Calculated properties

With r2SCAN+rVV10 shifted to the HSE06 gap, we obtain for Cs₄As₃ (Cmcm) a calculated onset above band gap of 0.04 eV, an onset of direct absorption at 10 per μm of 0.86 eV, a direct absorption at 589 nm of 6.8 per μm and an efficiency of an ideal solar cell 0.5 μm thick by direct absorption of 22.1 %.

Calculations on MgCuH₃ (Ama2) with r2SCAN meta-GGA yield a hole mass (along b) of 0.56 m_e, a hole mass (along c) of 1.1 m_e and a hole mass (along a) of 1.3 m_e.